First-principles data

In3Au3Ni3Pd (P3m1), -2.4% biaxial (0001) strain at constant perpendicular cell length
functional: r2SCAN meta-GGA
mean nearest-neighbor separation: 2.557 angstrom
shortest Pd–neighbor distance in the first coordination shell: 2.561 angstrom
maximum first-shell Pd–neighbour separation r_max: 2.901 angstrom

BiYO4 (I41/amd), -2.4% (001) biaxial strain
functional: r2SCAN meta-GGA
ε_⊥ (normal to the (001) plane): 1.628 %